Calculated properties

Task: estimate the vdW-DF-cx result for the (11-20) surface of Al2PAs in R3m (15.8 Å film) (remark: doubtful: it includes the strain energy of another functional's geometry).
Answer: E_surf 1.04 J m-2

Task: estimate the PBE result for Pt8GeSi7 in Pm.
Answer: average nearest-neighbor distance around Pt (CN = 10) 2.709 angstrom

Q: What does PBEsol give for Mg2SnSiN4 in I-4, No. 82 (under +3% of biaxial strain in the (001) plane)?
A: The cell parameter a is 4.852 angstrom and the cell length c is 8.402 angstrom.

Q: What does PBEsol give for a neutral Ge-on-Si antisite defect (Ge_Si) in Ge2SiN4 in Cc, No. 9 (28-atom cell)?
A: The mean radial displacement of the defect's first coordination shell (positive outward) is 0.091 angstrom and the displacement d_max of the most displaced host atom is 0.096 angstrom.